Computed values

GeBi3SbSe7 (P3m1) was studied in optB88-vdW, where its volume equals 28.1 Å³/atom.